Experiment gives TiO2 (rutile, P42/mnm) at ambient pressure a density of 4.2 g/cm³ (293 K). According to DFT-PBE, TiO2 in Pca21 (at 10 GPa) has a density of 4.810 g/cm³, a mean distance to the nearest neighbour of 1.901 Å and a shortest distance from Ti to another atom of 1.861 Å.
According to DFT-PBEsol, potassium gold oxide (KAuO) in No. 194 has a density of 7.218 g/cm³, a mean distance to the nearest neighbour of 2.544 Å, a lattice constant a of 3.872 Å, a lattice constant c of 8.931 Å and a mean distance from the Au site to its 3 nearest neighbours of 2.236 Å.
According to DFT-PBE, titanium palladium silicide (TiPdSi) in No. 22 has a density of 6.619 g/cm³, a mean distance to the nearest neighbour of 2.615 Å, a lattice constant a of 4.886 Å, a lattice constant b of 8.472 Å, a lattice constant c of 8.842 Å and a mean distance from the Pd site to its 10 nearest neighbours of 2.751 Å.
According to rev-vdW-DF2, Ge₂Sc₂Te₅ in No. 164 has a density of 5.645 g/cm³, a mean distance to the nearest neighbour of 2.917 Å, a lattice constant a of 4.170 Å, a lattice constant c of 17.06 Å and a mean distance from the Sc site to its 6 nearest neighbours of 2.954 Å.